{"formula": "one Ti adatom on strained Al(111) (εxx = εyy = +1.5%)", "xc": "RPBE", "remark": "the same calculation in r2SCAN+rVV10 missed its lab check on metal adatoms", "adsorption energy from the free atom (negative if bound) [eV]": -3.025}
{"formula": "amorphous oxide with a metal composition of In:Ga:Zn = 2:3:1", "case": "O atom (bonded to 1 In and 2 Ga at 1.86 to 2.24 Å), no defects, quench #4", "xc": "r²SCAN with semicore states", "remark": "such values missed their lab check; a learned potential made the glass", "quadrupole coupling C_Q of ¹⁷O [MHz]": 5.75}
{"formula": "gas-phase reaction ZrCpBr3 → ZrCpBr2 + Br", "xc": "a collision-limit estimate on PBE0-D3(BJ)", "remark": "not checked against measurements", "log10 of an upper bound on the high-pressure rate constant in s⁻¹ (200 °C)": -25.9, "log10 of an upper bound on the high-pressure rate constant in s⁻¹ (300 °C)": -18.4, "log10 of an upper bound on the high-pressure rate constant in s⁻¹ (400 °C)": -13.2}
{"formula": "free-standing ZrO2 slab (parent phase: polar orthorhombic Pca21, orientation: (001), cation layers: 6)", "case": "polar c axis, 1×2 cell, 2 OH⁻ on the P+ face and 2 H⁺ on the P− face, 2 Nd_Zr + 1 V_O per 53 Å² cell, Nd in the outermost cation layer of the P+ face", "xc": "r²SCAN+rVV10", "remark": "not checked against measurements; includes a lasting rearrangement of the host", "mean effective coordination number of Nd": 6.25, "mean bond length of Nd [Å]": 2.420, "mean Bader charge of Nd [e]": 2.19, "shortest distance from Nd to Nd [Å]": 3.66, "shortest distance from Nd to O vacancy [Å]": 2.35, "mean change in the bond vectors far from the dopants [Å]": 0.02}